Calculated properties

θ-Al2O3, oxygen-site vacancy neighboring a fluorine dopant on an oxygen site, lowest-energy structure taken separately for each charge
functional: r²SCAN
remark: not checked against measurements
relaxation volume for q = -1, EF at the VBM: 3.0 Å^3
relaxation volume ΔV_rel of the -1 charge state, Fermi energy at the conduction band edge: -4.2 Å^3
gradient of formation energy against tensile biaxial strain, (001) plane, charge -1, p-type limit (EF at VBM): -120 meV/%
strain derivative of the defect formation energy under uniaxial tension along [100], charge state -1, Fermi level at the VBM: -19 meV/%

monoclinic HfO2, copper interstitial, lowest-energy structure taken separately for each charge
functional: HSE06
remark: not checked against measurements
relaxation volume for q = -1, EF at the VBM: 10.6 Å^3
relaxation volume ΔV_rel of the -1 charge state, Fermi energy at the conduction band edge: 10.6 Å^3
gradient of formation energy against tensile biaxial strain, (001) plane, charge -1, p-type limit (EF at VBM): -215 meV/%
strain derivative of the defect formation energy under uniaxial tension along [100], charge state -1, Fermi level at the VBM: -135 meV/%

rutile GeO2, oxygen-site vacancy neighboring an oxygen-site vacancy, lowest-energy structure taken separately for each charge
functional: HSE06
remark: not checked against measurements
relaxation volume of the defect with charge 0: 2.6 Å^3
rate of change of formation energy with (001) in-plane biaxial tensile strain at charge 0: -121 meV/%
strain derivative of the defect formation energy under uniaxial tension along [100], charge state 0: -33 meV/%

B20 CoSi in P213, Au on Co's site
functional: r²SCAN
remark: not checked against measurements
relaxation volume: 9.7 Å^3
biaxial strain coefficient of the formation energy, (001) plane, tensile strain positive: -184 meV/%
slope of defect formation energy vs. axial tensile strain, uniaxial stress in the [100] direction: -67 meV/%

rock-salt MgO, oxygen-site vacancy neighboring a magnesium-site vacancy, lowest-energy structure taken separately for each charge
functional: r²SCAN
remark: not checked against measurements
relaxation volume for q = -2, EF at the VBM: 6.1 Å^3
relaxation volume ΔV_rel of the -2 charge state, Fermi energy at the conduction band edge: -13.5 Å^3
minimum dE_f/dε over defect orientations for biaxial tensile strain in the (001) plane, q = -2, EF at the VBM: -105 meV/%
largest (most positive) strain derivative of the formation energy among defect orientations, (001) biaxial tension, charge state -2, Fermi level at the valence band maximum: -79 meV/%
strain derivative of the defect formation energy for uniaxial stress along [110] (tensile strain positive), charge state -2, EF at the VBM, minimum over defect orientations: -50 meV/%
max ∂E_form/∂ε for [110] uniaxial stress, tension positive, maximum taken over orientations, charge state q = -2, εF = VBM: -37 meV/%

C in Fd-3m, bromine interstitial, in the most stable geometry along its diffusion pathway
functional: r²SCAN
remark: depends on the cell's size; this method missed its lab check
relaxation volume for q = -1, EF at the VBM: 25.9 Å^3
relaxation volume ΔV_rel of the -1 charge state, Fermi energy at the conduction band edge: 25.0 Å^3

AlZr in Cmcm, aluminum self-interstitial
functional: r²SCAN
remark: another form has nearly the same energy
point-defect relaxation volume from a 192-site supercell calculation: 19.4 Å^3
minimum interatomic distance between the defect atom and Al: 2.43 angstrom

Nb in Im-3m, substitutional copper dopant
functional: r²SCAN
point-defect relaxation volume from a 216-site supercell calculation: -6.1 Å^3
minimum interatomic distance between the defect atom and Nb: 2.84 angstrom
Q_Bader(Cu), defect atom: -0.87 e

4H-SiC in P63mc, Be on Si's site, in its lowest form at each charge
functional: r²SCAN
remark: not checked against measurements
relaxation volume for q = -2, EF at the VBM: -0.6 Å^3
relaxation volume ΔV_rel of the -2 charge state, Fermi energy at the conduction band edge: -1.3 Å^3
gradient of formation energy against tensile biaxial strain, (001) plane, charge -2, p-type limit (EF at VBM): 80 meV/%
strain derivative of the defect formation energy under uniaxial tension along [100], charge state -2, Fermi level at the VBM: 32 meV/%

wurtzite GaN in P6_3mc, gallium-site vacancy, lowest-energy structure taken separately for each charge
functional: DD-r2SCAN
remark: the spin is unsure; not checked against measurements
relaxation volume for q = +1, EF at the VBM: 6.5 Å^3
relaxation volume ΔV_rel of the +1 charge state, Fermi energy at the conduction band edge: 12.5 Å^3
gradient of formation energy against tensile biaxial strain, (001) plane, charge +1, p-type limit (EF at VBM): -148 meV/%
strain derivative of the defect formation energy under uniaxial tension along [100], charge state +1, Fermi level at the VBM: -50 meV/%

β-Ga2O3 in C2/m, zinc dopant on a gallium site, lowest-energy structure taken separately for each charge
functional: r²SCAN
remark: not checked against measurements
relaxation volume for q = -1, EF at the VBM: 4.0 Å^3
relaxation volume ΔV_rel of the -1 charge state, Fermi energy at the conduction band edge: -3.2 Å^3
gradient of formation energy against tensile biaxial strain, (001) plane, charge -1, p-type limit (EF at VBM): -70 meV/%
strain derivative of the defect formation energy under uniaxial tension along [100], charge state -1, Fermi level at the VBM: -17 meV/%

Cu in Fm-3m, Al on Cu's site
functional: PBEsol
remark: this method missed its lab check
relaxation volume: 2.7 Å^3
biaxial strain coefficient of the formation energy, (111) plane, tensile strain positive: -36 meV/%
slope of defect formation energy vs. axial tensile strain, uniaxial stress in the [100] direction: -5 meV/%